Calculated properties

r2SCAN+rVV10 run on orthorhombic GaVI2Br (Cmcm) finished: density = 5.05 g/cm³, energy above competing phases = 84 meV/atom, cohesive energy = 3.16 eV/atom
DFT-r2SCAN run on monoclinic NaPb8Sn18HTe27 (Cm), non-spin-polarized finished: density = 6.60 g/cm³, cohesive energy = 2.99 eV/atom
DFT-HSE06 run on orthorhombic LiGeNbO5 (Pnma) finished: calculated least direct gap = 5.43 eV
the study of doping limits (r2SCAN+rVV10, against HSE06's band edges) run on Mg2SeS (P-6m2) finished: p-type doping limit above the valence-band top = -0.37 eV, n-type doping limit below the conduction-band bottom = 0.74 eV
the study of doping limits (r2SCAN, against HSE06's band edges) run on K7NaSn8O12 (R3) finished: p-type doping limit above the valence-band top = -0.95 eV, n-type doping limit below the conduction-band bottom = 0.61 eV
DFT-HSE06 run on orthorhombic LiNiVO4 (Imma) finished: calculated band gap = 4.0 eV
DFT-r2SCAN run on Mg2Ti3Se8 (P213), interstitial Cu finished: volume that one added Cu atom takes up = 0.1 Å³, change of the cell's net moment with one Cu atom added = 0.90 μB
DFT-r2SCAN run on RhTaO4 (I41md) finished: density = 8.58 g/cm³, energy above competing phases = 12 meV/atom, cohesive energy = 6.31 eV/atom
r2SCAN+rVV10 run on orthorhombic Y4BiS2 (Cmcm), (001) surface plane finished: work function = 3.4 eV
DFT-r2SCAN run on trigonal Ti3Ir2Au2C2 (P-3m1) finished: volume = 13 Å³ per atom
r2SCAN+U run on Li6CoAs8O24 (C2) finished: density = 3.90 g/cm³, energy above competing phases = 40 meV/atom
rev-vdW-DF2 run on monoclinic SrH2S4 (P21/c) finished: volume = 19 Å³ per atom
DFT-r2SCAN run on rhombohedral Na9Li3BiNb3O16 (R3m) finished: net moment = 0.0 μB per atom
DFT-r2SCAN run on monoclinic HfZr3Mn4Si4 (Pm) finished: volume = 16 Å³ per atom
DFT-r2SCAN run on monoclinic HfTi4N (C2/c), (310) surface plane finished: surface energy = 2.3 J/m²
DFT-r2SCAN run on monoclinic Sc4Ta2C5 (P2/m) (remark: the magnetic order is undecided) finished: net moment = 0.0 μB per atom